Computed values

P on Se's site in zinc-blende ZnSe [F-43m] (charge -1, no free-carrier scattering, 1e20 defects/cm³) was studied in PBEsol (partly with r²SCAN force constants) + T-matrix and Boltzmann transport (remark: the same calculation in r2SCAN missed its lab check on dopants that give free carriers; the defect's scattering is probably a little low), where its κL reduction at room temperature equals 9.5 % and its increase in inverse thermal conductivity at room temperature equals 5.8 m K/kW.